DFT results

Crystal; System; Method; Remark; Result
F⁻-induced Si–N bond scission in Si(NH₂)₃-N(SiH₃)₂ (a cluster representing silicon nitride) in water; with 3 extra explicit water molecules and 1 M etchant, via an associative route; ωB97M-V/C-PCM//B3LYP-D4; "this method missed its lab check; the change with temperature is unreliable; ωB97M-V's Si-N barriers are far below those from measured etch rates"; per-bond log10 TST rate (rate in s⁻¹) for 1 M etchant at T = 80 °C -1.7
aqueous-phase hydrolysis of the Si-N linkage by H₃O⁺ in the Si(NH₂)₃-N(CH₃)₂ cluster representing SiCN; with 3 extra explicit water molecules and 1 M etchant, via an associative route; PBE0-D3(BJ)/SMD//B3LYP-D4; "this method missed its lab check; the change with temperature is unreliable; probably overstates the barrier, as another protonated group would leave first; ωB97M-V's Si-N barriers are far below those from measured etch rates"; "per-bond log10 TST rate (rate in s⁻¹) for 1 M etchant at T = 80 °C 7.8; per-bond log10 TST rate (rate in s⁻¹) for 1 M etchant at T = 160 °C 8.5"
the aqueous cleavage of the Si-O bond of Si(OSiH3)2Cl-OSiH3 (a cluster model of SiO2) by acid hydrolysis with H3O⁺; 3 further explicit waters, etchant at 1 mol/L, associative path; r²SCAN-D4/SMD//B3LYP-D4; "this method missed its lab check; the change with temperature is unreliable; a lower path may exist; probably too high, as the hydronium must stay beside the bond"; "per-bond log10 TST rate (rate in s⁻¹) for 1 M etchant at T = 80 °C -6.1; per-bond log10 TST rate (rate in s⁻¹) for 1 M etchant at T = 160 °C -4.5"
two-HF pathway for Si–O cleavage in the Si(OSiH₃)₂F-OSiH₃ model of SiO₂ in aqueous solution; 3 extra explicit H2O, [preassociated etchant] = 1 M, associative mechanism; r²SCAN-D4/SMD//B3LYP-D4; "this method missed its lab check; the change with temperature is unreliable"; log10 of the Eyring rate constant per bond (s⁻¹) at 80 °C and 1 M preassociated etchant 2.7
reaction of aqueous HCl with Ga(OH)₂(H₂O)-OIn(OH)₂(H₂O) (a model cluster for oxides of In, Ga, Zn or Sn, including IGZO and ITO) that breaks the Ga-O bond; 1 M pre-complexed etchant, +3 explicit H2O, new metal-ligand bond forms first; PBE0-D3(BJ)/SMD//B3LYP-D4; "this method missed its lab check; the change with temperature is unreliable; rough, as its top isn't a saddle; the metal has fewer neighbors than in many solids, so may react far more easily than its film; the metal may hold too few waters; ωB97M-V's barriers on metals are below measured ones; forms with a further bridge, which can be much lower, were left out"; log10 of the Eyring rate constant per bond (s⁻¹) at 80 °C and 1 M preassociated etchant 8.1
cleavage of the Si–O bond by HF in water for the Si(OH)₃-OSiH₃ cluster model of SiO₂; 1 further explicit water, etchant at 1 mol/L, associative path; LC-ωPBE-D3(BJ)/SMD//B3LYP-D4; "this method missed its lab check; the change with temperature is unreliable"; per-bond log10 TST rate (rate in s⁻¹) for 1 M etchant at T = 80 °C 0.0
the aqueous cleavage of the Ge-F bond of Ge(OH)3-F by H2O2 (keeping its O-O bond); 3 further explicit waters, etchant at 1 mol/L, associative path; LC-ωPBE-D3(BJ)/SMD//B3LYP-D4; "this method missed its lab check; the change with temperature is unreliable"; per-bond log10 TST rate (rate in s⁻¹) for 1 M etchant at T = 80 °C 3.0
hydrolytic cleavage by liquid water of the Si–O bond in Si(NH₂)(OH)₂-OSiH₃ (a molecular model of SiO_xN_y); +3 explicit H2O, pure H2O, associative; r²SCAN-D4/SMD//B3LYP-D4; "this method missed its lab check; the change with temperature is unreliable; probably overstates the barrier, as another protonated group would leave first"; "log10 of the Eyring rate constant per bond (s⁻¹) in pure water at 80 °C 3.8; log10 of the Eyring rate constant per bond (s⁻¹) in pure water at 160 °C 4.7"
Si–O bond cleavage in Si(OSiH₃)F₂-OSiH₃ (a cluster model of SiO₂) by H₂PO₄⁻ in aqueous solution; with 3 extra explicit water molecules and 1 M etchant, via an associative route; r²SCAN-D4/SMD//B3LYP-D4; "this method missed its lab check; the change with temperature is unreliable"; "per-bond log10 TST rate (rate in s⁻¹) for 1 M etchant at T = 80 °C 5.5; per-bond log10 TST rate (rate in s⁻¹) for 1 M etchant at T = 160 °C 4.9"
Ge–Ge bond oxidation in Ge(GeH₃)F₂-GeH₃ (a germanium cluster model) by H₂O₂ in aqueous solution; 3 more waters included explicitly, 1 mol dm⁻³ etchant, oxidation proceeds stepwise; r²SCAN-D4/SMD//B3LYP-D4; "this method missed its lab check; the change with temperature is unreliable; ωB97M-V's barriers for Ge and SiGe are far above those from measured etch rates"; per-bond log10 TST rate (rate in s⁻¹) for 1 M etchant at T = 80 °C 1.0
the aqueous oxidation of the Si-H bond of Si(GeH3)(OH)2-H (a cluster model of SiGe) by H2O2; 3 further explicit waters, etchant at 1 mol/L, multistep oxidation; PBE0-D3(BJ)/SMD//B3LYP-D4; "this method missed its lab check; the change with temperature is unreliable"; per-bond log10 TST rate (rate in s⁻¹) for 1 M etchant at T = 80 °C -3.9
the aqueous cleavage of the Ti-N bond of Ti(NH2)3-NHTi(NH2)3 (a cluster model of a nitrogen-rich nitride of Ti) by acid hydrolysis with H3O⁺; 3 further explicit waters, etchant at 1 mol/L, hydrolysis; LC-ωPBE-D3(BJ)/SMD//B3LYP-D4; "this method missed its lab check; the change with temperature is unreliable; the metal has fewer neighbors than in many solids, so may react far more easily than its film; the metal may hold too few waters; ωB97M-V's barriers on metals are below measured ones; forms with a further bridge, which can be much lower, were left out"; "per-bond log10 TST rate (rate in s⁻¹) for 1 M etchant at T = 80 °C 5.4; per-bond log10 TST rate (rate in s⁻¹) for 1 M etchant at T = 160 °C 6.8"
aqueous cleavage of the Si-N bond of SiF3-NHSiH3 (a cluster model of silicon nitride) by water (helped by NH4⁺); with 3 extra explicit water molecules and 1 M etchant, via an associative route; ωB97M-V/C-PCM//B3LYP-D4; "this method missed its lab check; the change with temperature is unreliable; ωB97M-V's Si-N barriers are far below those from measured etch rates"; per-bond log10 TST rate (rate in s⁻¹) for 1 M etchant at T = 80 °C 4.4
aqueous cleavage of the Si-O bond of SiH(SiH3)2-OH (a cluster model of silicon) by F⁻; with 3 extra explicit water molecules and 1 M etchant, via an associative route; DLPNO-CCSD(T)/CBS//B3LYP-D4 plus ωB97M-V/SMD solvation; "this method missed its lab check; the change with temperature is unreliable"; per-bond log10 TST rate (rate in s⁻¹) for 1 M etchant at T = 80 °C -2.5
aqueous cleavage of the Si-O bond of Si((CH2)3NH2)(OH)2-OSiH3 (a cluster model of a low-k film or a silane's monolayer) by HF with H3O⁺; 3 extra explicit H2O, [preassociated etchant] = 1 M, associative mechanism; PBE0-D3(BJ)/SMD//B3LYP-D4; "this method missed its lab check; the change with temperature is unreliable"; log10 of the Eyring rate constant per bond (s⁻¹) at 80 °C and 1 M preassociated etchant 5.6
cleavage of the Ge–Ge bond in the Ge cluster model Ge(OH)₃-GeH₃ by aqueous HF₂⁻; with 3 extra explicit water molecules and 1 M etchant, via an associative route; ωB97M-V/C-PCM//B3LYP-D4; "this method missed its lab check; the change with temperature is unreliable; ωB97M-V's barriers for Ge and SiGe are far above those from measured etch rates"; per-bond log10 TST rate (rate in s⁻¹) for 1 M etchant at T = 80 °C -7.4
aqueous oxidation of the Si-Si bond of SiH2(OH)-Si(GeH3)3 (a cluster model of SiGe) by peracetic acid; 3 more waters included explicitly, 1 mol dm⁻³ etchant, oxidation proceeds stepwise; ωB97M-V/C-PCM//B3LYP-D4; "this method missed its lab check; the change with temperature is unreliable"; per-bond log10 TST rate (rate in s⁻¹) for 1 M etchant at T = 80 °C -2.6
the aqueous cleavage of the Si-O bond of Si(OSiH3)3-OH (a cluster model of SiO2) by water; 3 further explicit waters, in pure water, associative path; r²SCAN-D4/SMD//B3LYP-D4; "this method missed its lab check; the change with temperature is unreliable"; "log10 of the Eyring rate constant per bond (s⁻¹) in pure water at 80 °C 1.1; log10 of the Eyring rate constant per bond (s⁻¹) in pure water at 160 °C 1.5"
the aqueous cleavage of the Ge-O bond of GeH3-OH by HF2⁻; 3 further explicit waters, etchant at 1 mol/L, associative path; ωB97M-V/C-PCM//B3LYP-D4; "this method missed its lab check; the change with temperature is unreliable; rough, as its top isn't a saddle"; per-bond log10 TST rate (rate in s⁻¹) for 1 M etchant at T = 80 °C 2.2
aqueous cleavage of the Ge-H bond of GeH(GeH3)2-H (a cluster model of germanium) by HF with HCl; direct mechanism with no adduct intermediate, 3 additional explicit waters, preformed etchant complex at 1 mol/L; LC-ωPBE-D3(BJ)/SMD//B3LYP-D4; "this method missed its lab check; the change with temperature is unreliable; ωB97M-V's barriers for Ge and SiGe are far above those from measured etch rates"; log10 of the Eyring rate constant per bond (s⁻¹) at 80 °C and 1 M preassociated etchant -7.2
Si-Si oxidation step for SiGe in aqueous H₂O₂ (cluster model: Si(GeH₃)(SiH₃)(OH)-SiH₃); 3 more waters included explicitly, 1 mol dm⁻³ etchant, oxidation proceeds stepwise; r²SCAN-D4/SMD//B3LYP-D4; "this method missed its lab check; the change with temperature is unreliable"; per-bond log10 TST rate (rate in s⁻¹) for 1 M etchant at T = 80 °C 2.0
Si–O bond cleavage in Si(OH)₃-OSi(OH)F₂ (a cluster model of SiO₂) by OH⁻ in aqueous solution; with 3 extra explicit water molecules and 1 M etchant, via an associative route; LC-ωPBE-D3(BJ)/SMD//B3LYP-D4; "this method missed its lab check; the change with temperature is unreliable"; per-bond log10 TST rate (rate in s⁻¹) for 1 M etchant at T = 80 °C 3.1
reaction in water of the OH⁻ anion with the silicon nitride model compound Si(NH₂)₃-NHSi(OH)₃ to break the Si–N bond; with 3 extra explicit water molecules and 1 M etchant, via an associative route; PBE0-D3(BJ)/SMD//B3LYP-D4; "this method missed its lab check; the change with temperature is unreliable; ωB97M-V's Si-N barriers are far below those from measured etch rates"; per-bond log10 TST rate (rate in s⁻¹) for 1 M etchant at T = 80 °C 4.2
the aqueous cleavage of the Al-O bond of Al(OH)2(H2O)-OSi(OH)3 (a cluster model of a silicate of Al) by F⁻; 3 further explicit waters, etchant at 1 mol/L, a path on which the metal first binds the new group; ωB97M-V/C-PCM//B3LYP-D4; "this method missed its lab check; the change with temperature is unreliable; the metal has fewer neighbors than in many solids, so may react far more easily than its film; the metal may hold too few waters; ωB97M-V's barriers on metals are below measured ones; forms with a further bridge, which can be much lower, were left out"; per-bond log10 TST rate (rate in s⁻¹) for 1 M etchant at T = 80 °C 2.6
aqueous oxidation of the Si-H bond of Si(OSiH3)2(SiH3)-H (a cluster model of silicon's native oxide) by HO2⁻; 3 more waters included explicitly, 1 mol dm⁻³ etchant, oxidation proceeds stepwise; PBE0-D3(BJ)/SMD//B3LYP-D4; "this method missed its lab check; the change with temperature is unreliable"; per-bond log10 TST rate (rate in s⁻¹) for 1 M etchant at T = 80 °C 5.7
Si–O bond scission by HF in water for the SiH(OSiH₃)₂–OSiH₃ cluster model of hydrogen silsesquioxane (HSQ); with 3 extra explicit water molecules and 1 M etchant, via an associative route; PBE0-D3(BJ)/SMD//B3LYP-D4; "this method missed its lab check; the change with temperature is unreliable"; per-bond log10 TST rate (rate in s⁻¹) for 1 M etchant at T = 80 °C 1.8
wet-etch step in which aqueous F⁻ breaks the Si-O bond of the SiO₂ cluster model Si(OH)₃-OSiH₃; 1 further explicit water, etchant at 1 mol/L, associative path; LC-ωPBE-D3(BJ)/SMD//B3LYP-D4; "this method missed its lab check; the change with temperature is unreliable; with so few waters the separated reactants lie too high, so the etchant seems too reactive"; per-bond log10 TST rate (rate in s⁻¹) for 1 M etchant at T = 80 °C 5.9
cleavage of the Ge–O bond by HCl in water for the GeF₃-OGe(OH)₃ cluster model of GeO₂; 3 extra explicit H2O, [preassociated etchant] = 1 M, associative mechanism; LC-ωPBE-D3(BJ)/SMD//B3LYP-D4; "this method missed its lab check; the change with temperature is unreliable"; log10 of the Eyring rate constant per bond (s⁻¹) at 80 °C and 1 M preassociated etchant 9.1
the aqueous cleavage of the Si-O bond of Si(OSiH3)2(CH3)-OSiH3 (a cluster model of a low-k organosilicate) by H3PO4 with H3O⁺; 3 further explicit waters, etchant at 1 mol/L, its parts already together, direct path with no adduct; ωB97M-V/C-PCM//B3LYP-D4; "this method missed its lab check; the change with temperature is unreliable"; "log10 of the Eyring rate constant per bond (s⁻¹) at 80 °C and 1 M preassociated etchant -0.3; log10 of the Eyring rate constant per bond (s⁻¹) at 160 °C and 1 M preassociated etchant 0.3"
aqueous cleavage of the Si-H bond of Si(SiH3)3-H (a cluster model of silicon) by water (helped by F⁻); with 3 extra explicit water molecules and 1 M etchant, via an associative route; r²SCAN-D4/SMD//B3LYP-D4; "this method missed its lab check; the change with temperature is unreliable"; per-bond log10 TST rate (rate in s⁻¹) for 1 M etchant at T = 80 °C -8.2
aqueous cleavage of the Si-O bond of Si(OSi(OH)3)2(OH)-OSi(OH)3 (a cluster model of SiO2) by F⁻; with 3 extra explicit water molecules and 1 M etchant, via an associative route; LC-ωPBE-D3(BJ)/SMD//B3LYP-D4; "this method missed its lab check; the change with temperature is unreliable"; per-bond log10 TST rate (rate in s⁻¹) for 1 M etchant at T = 80 °C 1.2
the aqueous cleavage of the Si-N bond of Si(NHSiH3)(OH)2-NHSiH3 (a cluster model of silicon nitride) by HF; 3 further explicit waters, etchant at 1 mol/L, associative path; ωB97M-V/C-PCM//B3LYP-D4; "this method missed its lab check; the change with temperature is unreliable; another path, with a much lower barrier, may be taken instead; ωB97M-V's Si-N barriers are far below those from measured etch rates"; per-bond log10 TST rate (rate in s⁻¹) for 1 M etchant at T = 80 °C 2.9